Formula  Symmetry  Case  Method  Remark  Result
BiCoO3  R3c  -1% biaxial strain in the (0001) plane  DFT (PBEsol)  doubtful: the average over energy may be far from the value at the Fermi level itself, and can even change the other way  density of states within about 0.2 eV of the Fermi level 0.335 states/eV per atom
VAsCl  P3m1, trigonal  -  MS2  -  density of states within about 0.2 eV of the Fermi level 0.476 states/eV per atom; spin polarisation near the Fermi level -25.72 %; largest spin moment on one atom 0.961 μB